Computed values

Crystal & Space group & Case & Functional & Remark & Result \\
\hline
MnAl$_4$ intermetallic & I4/m, tetragonal & - & DFT-PBEsol & without LO-TO splitting & highest optical phonon frequency at Γ 396 1/cm \\
TlSnBi intermetallic & R3m, rhombohedral & - & PET-OMat-S (machine-learned potential) & - & formation energy from the elements 0.02 eV atom⁻¹ \\
Se & C2221 & - & rev-vdW-DF2 & - & CBM effective mass 0.91 m0 \\
indium vanadate-III & - & - & DD-RSH-CAM & - & calculated E$_g$ 6.47 eV \\
Ca$_3$PbH$_2$ (calcium lead hydride) & Cmcm, orthorhombic & - & DFT-r2SCAN & - & θ$_D$ from the mean sound velocity 298.1 K \\
Hg2GeTe4 & I-42m & - & DFT-PBEsol & - & average volume per atom 33.4 Å3/atom \\
Pt3Ni & P4/mmm & +1.6% uniaxial strain along [001] & DFT-r2SCAN & - & average volume per atom 14.3 Å3/atom \\
ScZr$_8$ intermetallic & P6/mmm, hexagonal & - & MACE-MPA-0 (machine-learned potential) & - & shear modulus (VRH average) 41.60 GPa; aggregate Young's modulus Y (VRH) 108.2 GPa; elastic stiffness coefficient c$_{11}$ 155.1 GPa; elastic stiffness coefficient c$_{12}$ 67.40 GPa; elastic stiffness coefficient c$_{13}$ 53.20 GPa; elastic stiffness coefficient c$_{33}$ 156.3 GPa \\
SrNbS$_3$ (strontium niobium sulfide) & Pm$\bar{3}$m, cubic & - & PBEsol+DMFT & - & largest persistent d-electron local moment in the paramagnet 0.093 μB; instantaneous d-shell moment (maximum over sites) 1.704 μB; mass enhancement m*/m 1.132 \\
TiAg$_2$Al intermetallic & Fm$\bar{3}$m, cubic & - & PET-OMat-S (machine-learned potential) & - & formation energy from the elements -0.10 eV atom⁻¹ \\
NbW3C4 & Fmm2 & - & DFT (LDA) & - & mean density of states in a window of roughly ±0.2 eV centred on E$_F$ 0.361 states/eV per atom \\
Ba$_2$SH$_2$ & I4/mmm, tetragonal & - & TASK & - & CBM effective mass 0.62 m0 \\
Sc$_4$LiCu$_2$Zn intermetallic & R$\bar{3}$m, rhombohedral & - & PET-MAD-S 1.6 (machine-learned potential) & - & formation energy from the elements -0.24 eV atom⁻¹ \\
TiPdAu$_6$ intermetallic & C2/m, monoclinic & [100] axis strained uniaxially by +2% & EAM (force field) & - & strain energy 1.269 meV per atom; applied uniaxial stress (σ > 0 for tension) 1.203 GPa \\
rubidium tellurate & I4/mmm, tetragonal & - & DFT-PBEsol & - & harmonic average of the effective mass of holes over crystal directions 2.259 m0; shear modulus (VRH average) 35.83 GPa; aggregate Young's modulus Y (VRH) 89.79 GPa; elastic stiffness coefficient c$_{11}$ 184.5 GPa; elastic stiffness coefficient c$_{12}$ 27.50 GPa \\
Ru$_9$Al intermetallic & P$\bar{6}$m2, hexagonal & -1% equibiaxial strain in (11$\bar{2}$0) & DFT-r2SCAN & - & out-of-plane strain ε$_⊥$ for the (11$\bar{2}$0) orientation 0.713 % \\
Pt$_3$Pd$_4$ intermetallic & R3, rhombohedral & fixed Pt$_3$Ni$_4$ cell & DFT-PBEsol & - & mean density of states in a window of roughly ±0.2 eV centred on E$_F$ 1.507 states/eV per atom; shear modulus (VRH average) 126.6 GPa; aggregate Young's modulus Y (VRH) 351.1 GPa; elastic stiffness coefficient c$_{11}$ 734.0 GPa; elastic stiffness coefficient c$_{12}$ 434.2 GPa; elastic stiffness coefficient c$_{13}$ 393.9 GPa \\
La$_3$YSc$_2$O$_6$ (lanthanum yttrium scandium oxide) & C2/m, monoclinic & [001] axis strained uniaxially by -1% & optPBE-vdW & - & mean density of states in a window of roughly ±0.4 eV centred on E$_F$ 0.354 states/eV per atom \\
Ga$_5$B$_3$N$_7$As & P3m1, trigonal & - & rVV10 & - & average volume per atom 11.1 Å3/atom \\
BrI & Cmcm, orthorhombic & -2% equibiaxial strain in (001) & rev-vdW-DF2 & doubtful: it relaxed to a cell whose proportions differ from the given one's by over 8% & harmonic average of the effective mass of holes over crystal directions 2.158 m0; strain energy 1.740 meV per atom; mean in-plane normal stress in the tension-positive convention -0.316 GPa \\
Gd$_2$CN$_2$O$_2$ & P$\bar{3}$m1, trigonal & (0001) plane strained biaxially by +1.6%, remaining dimensions unchanged & vdW-DF2 & - & maximum spin magnetic moment on a single atom 6.755 μB \\
ordered GaTe$_{0.5}$S$_{0.5}$ & P3m1, trigonal & P3m1 ordered phase, 33% dissimilar pairs & HSE06+D3 & - & ρ$_{calc}$ 4.714 g/cm^3; mean NN distance 2.465 angstrom; lattice constant a 3.838 angstrom; c 33.04 angstrom \\
BiSF & P4/nmm, tetragonal & fixed YSF cell & AM05 & - & calculated E$_g$ 1.50 eV \\
ordered W$_{0.25}$Mo$_{0.75}$Se$_2$ & P$\bar{6}$m2, hexagonal & -2% equibiaxial strain in (0001) & HSE06+D3 & - & calculated E$_g$ 1.47 eV \\